First-principles data

When the (010) surface of MoAg [P21/m] (6.1 Å film) is calculated with r2SCAN+SOC (remark: doubtful: it includes the strain energy of another functional's geometry), the surface energy γ is 2.04 J/m².
When rock salt PbSe is calculated with HSE06@PBE, the calculated E_gap is 0.69 eV. Experiment gives PbSe (Fm-3m) a band gap of 0.27 eV (approximate).
We ran DFT-PBEsol on a Pd-on-Co substitution in Co1 Ge2 Ni1 Si2 [R3m] (substitution level 1/4) and found that its density of electronic states g(E) within roughly 0.4 eV on either side of the Fermi level is 0.294 states/eV per atom.
We ran DFT (LDA) on a thin film exposing the (11-20) face of B2 Zr1 (around 9 angstroms thick, outermost zirconium swapped out for hafnium) and found that its mean nearest-neighbor separation is 1.996 Å, its vertical height h between the lowest and highest atoms is 7.908 Å and its nearest-neighbour separation between a substitutional atom and the host film is 2.504 Å.